Calculated properties

We ran r2SCAN+D3(BJ) on trigonal PbSnP₂ in P3m1, No. 156 and found that its volume is 31 Å³/atom.